Calculated properties

According to RPBE on rescaled r2SCAN geometries, an unsupported nanowire of diameter 0.8 nm with its axis along [110], made of OsAl [Pm3̄m] (16 atoms per unit cell, composition Al₈Os₈) (remark: partly reconstructed from the ideal cut; functionals differ widely on its moments; its moments gain little, and may vanish with more k-points) has a largest atomic magnetic moment of 0.13 μB, a lowest atomic magnetic moment (negative if opposed to the largest) of -0.02 μB and a net sum of the atomic magnetic moments (per 16-atom cell) of 0.44 μB. At the r2SCAN ΔSCF on r2SCAN+rVV10 geometries level, an F atom (bonded to 3 Co of the surface) of reacted CF2 (split into CF (on Co) and F (on Co)) on bare Co(0001) (coverage 1.19 per nm²) (remark: not checked against measurements; other products may be lower) shows a core-level F 1s binding-energy shift (relative to F bonded to C in gaseous CF2, after adding the adsorbate-free surface's work function) of -6.67 eV, an initial-state part of the F 1s shift (relative to F bonded to C in gaseous CF2, after adding the adsorbate-free surface's work function) of -2.23 eV and a final-state (screening) part of the F 1s shift (relative to F bonded to C in gaseous CF2, after adding the adsorbate-free surface's work function) of -4.44 eV. At the r2SCAN with HSE06 band edges level, Nb on In's site in InAlP2 [P-4m2] (remark: a charge may not be stable) shows a highest stable charge of 2 e and a lowest stable charge of -1 e. According to r2SCAN, an O atom (bonded to 4 In; to 2 In and 1 Ga without the defect; 2.61 Å from the defect) at interstitial H (charge -1; as H on metal; nearest metals Ga at 1.6 Å, In at 2.4 Å, In at 3.1 Å, In at 3.3 Å and Ga at 3.6 Å) in a-InGaO (In:Ga = 3:1) (remark: not checked against measurements; a learned potential made the glass; usually not the lowest form at this charge; includes a lasting rearrangement of the glass; without the cell's charged background, about 0.2 eV higher per unit of positive charge; with the core hole its sign may differ) has an initial-state O 1s binding-energy shift (relative to its element's mean in the defect-free film) of 0.19 eV and an initial-state O 1s binding-energy shift (relative to the same atom without the defect) of 0.30 eV. At the harmonic transition-state theory on rev-vdW-DF2 level, Si₂Cl₆(a) → SiCl₂SiCl₃(a) + Cl(a) on Si-terminated Mo₃Si(110) predosed to a coverage of 14.8 F atoms/nm² (1.35 nm² of surface per periodic cell) (remark: this method missed its lab check on clean surfaces' barriers; the layer has a lower arrangement that the search missed; the surface itself rearranges; counts from the reactant's rearranged layer; the top may be too high, as its layer is in a higher form than the reactant's; may include a further rebuilding of the surface; a lower path may have been missed; may be too fast, as any rise to the separated fragments isn't counted) shows a log10 of the reaction probability per collision from the gas (300 °C, if the layer doesn't block it) of -23.4. According to HISS, the Sr_La defect in rhombohedral perovskite lanthanum aluminate (total magnetic moment 1 μB for q = 0 and 0 μB for q = -1) (remark: this method missed its lab check) has a transition level above valence band (0/-1) of 0.59 eV and a transition level below conduction band (0/-1) of 5.57 eV. At the HSE06 level, Ti_Hf–Y_Hf in baddeleyite-type hafnium oxide (minimum-energy configuration at every charge state) (remark: not checked against measurements) shows a relaxation volume (charge -1, Fermi level at the valence band top) of 2.9 Å³, a relaxation volume (charge -1, Fermi level at the conduction band bottom) of 2.8 Å³, a slope of the formation energy with tensile biaxial strain in the (001) plane (charge -1, Fermi level at the valence band top) of -33 meV/% and a slope of the formation energy with tensile strain under uniaxial stress along [100] (charge -1, Fermi level at the valence band top) of -50 meV/%. At the HSE06 on r2SCAN geometries level, an In atom (bonded to 6 O; to 5 O without the defect; 3.83 Å from the defect) at an O vacancy holding two H (charge 0; as two H on metals; the missing O was bonded to 2 In and 2 Ga; nearest metals Ga at 2.2 Å, Ga at 2.2 Å, In at 2.3 Å, In at 2.8 Å and In at 3.4 Å) in amorphous In-Ga oxide (In:Ga = 1:1) (remark: such values missed their lab check, which had only other elements; a learned potential made the glass) shows a quadrupole coupling C_Q of ¹¹⁵In of -411 MHz. At the optB86b-vdW on r2SCAN geometries level, the Pt_Zr defect in zirconium diboride (ZrB₂) [P6/mmm] (chemical potentials bounded by the elemental phases or spontaneous vacancy formation, competing compounds not considered) (remark: not checked against measurements; may not be converged with the cell's size) shows a solution energy (Zr-rich, Pt from bulk Pt) of 5.52 eV and a solution energy (B-rich, Pt from bulk Pt) of 2.36 eV. According to HSE06, an O vacancy in amorphous In2O3 (180-atom sample no. 2, Fermi level at the conduction band minimum, against ½O2) (remark: a learned potential made the glass; not checked against measurements) has a formation energy at the most stable site (charge +2) of 0.67 eV. According to RPBE on r2SCAN geometries, Pt substituted at the W position in non-crystalline W₂N (avg. over sites) (remark: not checked against measurements; a learned potential made the glass; some hops end in hardly any well; some hops differ from the host atom's; sites were chosen for an easy hop of the host's atom) has an activation energy of the vacancy hop relative to W's own (barrier difference less binding) of -0.88 eV. At the PBEsol level, the band of the torsion of SH bonded to Ge (one mode per cell) at the reacting site after the step S-H* + SiMe3(NMe2) → S-SiMe3* + HNMe2 on Ge(100)-(2×1) with coadsorbed SH and H (one pair per dimer, all SH along one edge of the dimer row) (cell covering 1.3 square nanometres) (remark: not checked against measurements; the product may have lower forms) shows an infrared intensity (per cell, field normal to the surface) of 1.3 km/mol. According to rev-vdW-DF2, substitutional Pd on the Ti site 1.3 Å below the Si-terminated C49-TiSi₂(021) surface (axes a < c < b, Pd relaxes off the site) (remark: this method missed its lab check on pure metals; the real surface would probably be partly covered by its own adatoms) has a substitution energy (Pd taken from solid Pd, Ti returned to solid Ti) of 1.46 eV and a segregation energy (from the like site 4.5 Å deep, negative if this site is favored) of -0.97 eV. At the DD-PBE0 on HSE06 geometries level, Be on Ga's site next to Sn on Ga's site in β-Ga2O3 [C2/m] (charge +1, spin 1/2, on the Ga site with 4 O at a mean 1.84 Å and the Ga site with 6 O at a mean 2.00 Å, about Cs symmetry, nucleus: Ga with 6 O at 1.92 to 2.10 Å, 2.1 Å from the atom with the most spin, mean of 2 alike) (remark: the isotropic part lacks core polarization) shows an isotropic ⁶⁹Ga hyperfine coupling a of -47.6 MHz and an axial ⁶⁹Ga hyperfine coupling b (A∥ = a + 2b) of -0.85 MHz. At the HSE06 level, a C atom (bonded to 3 Si at 1.77 to 1.78 Å; 2.1 Å from the defect's centre; 6.7 Å into the 4H-SiC from the other interface) at a Si vacancy (charge -3; spin moment 1 μB; 6.8 Å into the 4H-SiC from the interface) in a stack of SiO2 on 4H-SiC(11-20) (remark: one small model of the interface) shows an intrinsic-atomic-orbital (IAO) charge of C (ground state) of -1.19 e. According to r2SCAN, vacancy-assisted palladium migration in rhodium aluminide (RhAl) [Pm3̄m] (occupying the Al lattice site, associated with a missing Al atom) has a Bader charge of Pd (in the lowest state) of -0.39 e, a magnetic moment of Pd (in the lowest state) of 0 μB, a relaxation volume (in the lowest state) of -3.0 Å³, a shortest Pd-Rh distance (in the lowest state) of 2.66 Å and a shortest Pd-Al distance (in the lowest state) of 2.90 Å.